| compound | case | method | remark | result |
|---|---|---|---|---|
| amorphous MoO$_{3}$ with 4.1 OH/nm² (model of the native oxide on Mo) | reaction MoCl5 → MoCl4* + Cl* at a full inhibitor layer of acetic acid (bound by AcOH + OH* → C2H3O2* + H2O; 4.1 per nm²), surface cell area 1.46 nm² | optB88-vdW//r²SCAN+rVV10 | not checked against measurements; a structure isn't fully relaxed; from a constrained structure, not a true saddle; may be too low, as electrons probably enter the slab's coarsely sampled conduction band; one patch of a glass that a learned potential made; the reference layer relaxed to a lower form; the top may be a constrained point on the way into the layer | E$_{TS}$ − E(separated reactants) -0.71 eV; ΔE$_{TS}$ = E$_{TS}$(with inhibitor) − E$_{TS}$(without inhibitor), best site on each surface 0.16 eV |
| amorphous SiO2 with 4.1 OH per nm² | reaction O-H* + GaMe3 → O-GaMe2* + CH4 (GaMe3 = trimethylgallium) at a full inhibitor layer of (dimethylamino)trimethylsilane (bound by SiMe3(NMe2) + H* → SiC3H9* + C2H7N; 2.8 per nm²), 1.45 nm² cell | HSE06-D3(BJ)//r²SCAN+rVV10 | not checked against measurements; one patch of a glass that a learned potential made; the slab has a lower form | E$_{TS}$ − E(separated reactants) 1.16 eV; activation energy E$_{a}$ referenced to the adsorbed state 1.70 eV; ΔE$_{TS}$ = E$_{TS}$(with inhibitor) − E$_{TS}$(without inhibitor), best site on each surface 1.54 eV; ΔE, separated reactants → adsorbed products -0.52 eV; reaction energy including product desorption, relative to the separated reactants -0.91 eV |
| bare Ru(0001) surface | H2O adsorbed on a full inhibitor layer of 1-octanethiol (bound by OctSH → C8H17S* + ½ H2; 5.7 per nm²), surface cell area 1.57 nm² | optB88-vdW//r²SCAN+rVV10 | r2SCAN+rVV10 missed its lab check on layers' densities and losses | molecular adsorption energy, E(surface + molecule) − E(surface) − E(molecule) -0.25 eV |
| bare Cu(111) surface | reaction Ru(EtCp)2 → Ru(EtCp)* + EtCp* (Ru(EtCp)2 = bis(ethylcyclopentadienyl)ruthenium) at a full inhibitor layer of p-toluidine (bound by toluidine → C7H8N* + ½ H2; 4.0 per nm²), 1.48 nm² periodic slab, gas held at 10 Pa | transition-state theory on optB88-vdW//r²SCAN+rVV10 | not checked against measurements; a surface atom is drawn up, over an unknown barrier; from a constrained structure, not a true saddle; the final products' energy is unknown; the inhibitors move aside, over an unknown barrier; with estimated vibrations | log10 of the site-normalised net rate (s⁻¹) at 150 °C, parallel reactions not considered -35.7; log10 of the site-normalised net rate (s⁻¹) at 250 °C, parallel reactions not considered -29.0; log10 of the site-normalised net rate (s⁻¹) at 350 °C, parallel reactions not considered -24.4 |
| Si0.5Ge0.5(100)-(2×1), with one H on each dimer atom | reaction Ge-H* + MoO2Cl2 → Ge-Cl* + MoHO2Cl, 1.22 nm² cell | r²SCAN+rVV10 | one random arrangement of the alloy | length of the new Ge-Cl bond in the product 2.19 Å |
| clean a-HfO$_{2}$ surface | reaction Ru(PhEt)(Et-chd) → Ru(PhEt)* + Et-chd (Ru(PhEt)(Et-chd) = (1-ethyl-1,4-cyclohexadiene)(ethylbenzene)ruthenium), 1.19 nm² periodic slab, gas held at 10 Pa | transition-state theory on r²SCAN+rVV10 | one patch of a glass that a learned potential made | Arrhenius activation energy for desorption of the gaseous product at 250 °C 0.83 eV; log10 of the prefactor of desorption of the gaseous product in s⁻¹ at 250 °C 16.8; log10 of the rate coefficient for desorption of the gaseous product in s⁻¹ at 250 °C 8.8 |
| bare TiN(100) slab | Mo(CO)6 adsorbed on a full inhibitor layer of acetic acid (bound by AcOH → C2H3O2* + ½ H2; 5.6 per nm²), 1.78 nm² periodic slab, gas held at 10 Pa | transition-state theory on rev-vdW-DF2//r²SCAN+rVV10 | not checked against measurements; with estimated vibrations | log10 θ$_{eq}$ of the intact molecule at 250 °C, neglecting reactions -9.8 |
| GaN(0001) surface terminated by OH on three quarters of the top Ga and by H$_{2}$O on the remaining quarter | MoF6 adsorbed, surface cell area 1.05 nm² | transition-state theory on HSE06-D3(BJ)//r²SCAN+rVV10 | not checked against measurements; includes a surface proton's move; the polar slab has an unscreened field; the slab has a lower form | Arrhenius E$_{des}$ for intact molecular desorption at 250 °C 1.63 eV; log10 of the rate coefficient for molecular desorption in s⁻¹ at 150 °C -0.4; log10 of the rate coefficient for molecular desorption in s⁻¹ at 250 °C 3.3; log10 of the rate coefficient for molecular desorption in s⁻¹ at 350 °C 5.8; log10 of the rate coefficient for molecular desorption in s⁻¹ at 450 °C 7.6 |
| bare W(110) surface | reaction Mo(cht)(CO)3 → C10H7MoO3* + H* (by C-H scission; Mo(cht)(CO)3 = tricarbonyl(cycloheptatriene)molybdenum) at a full inhibitor layer of aniline (bound by aniline → C6H6N* + ½ H2; 2.7 per nm²), less one molecule per cell,, surface cell area 1.48 nm² | r²SCAN+rVV10 | - | Bader atomic charge of the W atom taking part in the reaction, at the transition state 0.42 e; Bader atomic charge of the C atom taking part in the reaction, at the transition state -0.42 e; Bader atomic charge of the H atom taking part in the reaction, at the transition state -0.21 e |
| bare Mo(110) | reaction MoO2Cl2 → MoO2Cl* + Cl* at a full inhibitor layer of tris(dimethylamino)(methyl)silane (bound by SiMe(NMe2)3 → SiC5H15N2* + C2H6N*; 1.3 per nm²), less one molecule per cell,, 1.54 nm² cell, gas at 10 Pa | transition-state theory on optB88-vdW//r²SCAN+rVV10 | not checked against measurements; an upper limit; with estimated vibrations | log10 of the site-normalised net rate (s⁻¹) at 250 °C, parallel reactions not considered 4.2; log10 of the site-normalised net rate (s⁻¹) at 400 °C, parallel reactions not considered 4.2; log10 of the site-normalised net rate (s⁻¹) at 550 °C, parallel reactions not considered 4.1 |
| wurtzite CoO(0001) with 5.7 bridging OH per nm² (a model of cobalt's native oxide) | tricarbonyl(cycloheptatriene)molybdenum adsorbed, 1.40 nm² cell | transition-state theory on HSE06-D3(BJ)//r²SCAN+rVV10 | not checked against measurements; includes a rearrangement of the surface; the adsorbed molecule has a nearly broken bond | Arrhenius E$_{des}$ for intact molecular desorption at 250 °C 1.17 eV; log10 of the rate coefficient for molecular desorption in s⁻¹ at 150 °C 3.7; log10 of the rate coefficient for molecular desorption in s⁻¹ at 250 °C 6.3; log10 of the rate coefficient for molecular desorption in s⁻¹ at 350 °C 8.1; log10 of the rate coefficient for molecular desorption in s⁻¹ at 450 °C 9.4 |
| amorphous Al$_{2}$O$_{3}$ surface bearing 7.2 OH groups per nm² | (cyclopentadienyl)indium adsorbed on a full inhibitor layer of aniline (bound by aniline + OH* → C6H6N* + H2O; 4.5 per nm²), surface cell area 1.11 nm² | transition-state theory on optB88-vdW//r²SCAN+rVV10 | not checked against measurements; one patch of a glass that a learned potential made; the slab has a lower form; with estimated vibrations | log10 of the rate coefficient for molecular desorption in s⁻¹ at 150 °C 12.2; log10 of the rate coefficient for molecular desorption in s⁻¹ at 250 °C 13.0 |
| a-Si$_{3}$N$_{4}$ surface bearing 4.3 NH$_{2}$ groups and 4.3 NH groups per nm² | tetrakis(dimethylamido)hafnium adsorbed on a full inhibitor layer of pinacolborane (bound by HBpin + H* → BC6H12O2* + H2; 1.7 per nm²), surface cell area 1.16 nm² | rev-vdW-DF2//r²SCAN+rVV10 | not checked against measurements; one patch of a glass that a learned potential made; the slab has a lower form | molecular adsorption energy, E(surface + molecule) − E(surface) − E(molecule) -0.75 eV |
| amorphous-like RuO$_{2}$ layer on Ru(0001) with 3.8 surface OH per nm² (modelling Ru's native oxide) | dichlorobis(cyclopentadienyl)hafnium adsorbed, surface cell area 1.57 nm² | transition-state theory on rev-vdW-DF2//r²SCAN+rVV10 | not checked against measurements; includes a rearrangement of the surface; its electronic state is in doubt; one patch of a glass that a learned potential made | Arrhenius E$_{des}$ for intact molecular desorption at 250 °C 1.12 eV; log10 of the rate coefficient for molecular desorption in s⁻¹ at 150 °C 4.9; log10 of the rate coefficient for molecular desorption in s⁻¹ at 250 °C 7.5; log10 of the rate coefficient for molecular desorption in s⁻¹ at 350 °C 9.2; log10 of the rate coefficient for molecular desorption in s⁻¹ at 450 °C 10.4 |
| amorphous WO3 with 4.1 OH per nm² (a model of tungsten's native oxide), carrying the product of O-H* + Ru(EtCp)(NC4H4) → O-Ru(EtCp)* + pyrrole | reaction Ru(EtCp)* + H2 → RuH* + EtCpH, 1.46 nm² cell | rev-vdW-DF2//r²SCAN+rVV10 | not checked against measurements; a lower path may exist; one patch of a glass that a learned potential made; the reference surface relaxed to a lower form | E$_{TS}$ − E(separated reactants) 0.95 eV |
| Si(100)-(2×1), with one H on each dimer atom, carrying the product of Si-H* + Ru(C6H6)(chd) → Si-Ru(C6H6)(chd·H)* | reaction Ru(C6H6)(chd·H)* + H2 → RuH(C6H6)* + chd·H2, surface cell area 1.18 nm² | r²SCAN+rVV10 | - | length of the new Ru-H bond in the product 1.60 Å |
| pristine NiSi(010) in the Pnma setting, where b is the smallest lattice parameter | reaction MoO2Cl2 → MoOCl2* + O*, surface cell area 1.13 nm² | RPBE//r²SCAN+rVV10 | r2SCAN+rVV10 missed its lab check on barriers; other bonds change too; the slab has a lower form | E$_{TS}$ − E(separated reactants) -0.12 eV |
| clean CoSi$_{2}$(111) whose top three atomic planes are Si, Co and Si, in that order | reaction [C6H5N]H* + Hf(NMe2)4 → [C6H5N]Hf(NMe2)3* + HNMe2 (Hf(NMe2)4 = tetrakis(dimethylamido)hafnium) at a full inhibitor layer of aniline (bound by aniline → C6H6N* + H*; 3.6 per nm²), 1.10 nm² periodic slab, gas held at 10 Pa | transition-state theory on optB88-vdW//r²SCAN+rVV10 | not checked against measurements; from a constrained structure, not a true saddle; with estimated vibrations | log10(k/s⁻¹) from the adsorbed state at 250 °C -48.4 |